Computed values

manganese aluminum boride MAB phase, (001) biaxial strain, ε = +1%
functional: r2SCAN meta-GGA
longest distance from B to its first shell of neighbours: 1.754 Å
strain normal to the (001) plane: -0.383 %

B₅N₃PAs (Imm2)
functional: r2SCAN meta-GGA
longest distance from B to its first shell of neighbours: 1.937 Å

V2B3 (Cmcm), +2% biaxial strain in the (001) plane
functional: r2SCAN meta-GGA
longest distance from B to its first shell of neighbours: 1.760 Å
strain normal to the (001) plane: -0.693 %

orthorhombic osmium diboride, 3 GPa
functional: r2SCAN meta-GGA
longest distance from B to its first shell of neighbours: 1.895 Å
change in volume: -0.915 %

B₃N₂P (C222), 1.5 GPa
functional: r2SCAN meta-GGA
longest distance from B to its first shell of neighbours: 1.844 Å
change in volume: -0.549 %

AlB₄N₅ (Imm2)
functional: r2SCAN meta-GGA
longest distance from B to its first shell of neighbours: 1.626 Å

B₃As₂Sb (Imm2)
functional: r2SCAN meta-GGA
longest distance from B to its first shell of neighbours: 2.273 Å

Hf3BN2 (Immm), -2.25% biaxial strain in the (001) plane
functional: r2SCAN meta-GGA
longest distance from B to its first shell of neighbours: 2.314 Å
strain normal to the (001) plane: 1.244 %

GaB₄As₃PSb (P1), uniaxial strain ∥ [100]: -0.8%
functional: r2SCAN meta-GGA
longest distance from B to its first shell of neighbours: 2.284 Å
mean transverse strain: 0.184 %

boron nitride (Fmm2), (010) biaxial strain, ε = +2%
functional: r2SCAN+rVV10
longest distance from B to its first shell of neighbours: 1.473 Å
strain normal to the (010) plane: 0.205 %

β-tungsten monoboride (Cmcm)
functional: r2SCAN meta-GGA
longest distance from B to its first shell of neighbours: 1.862 Å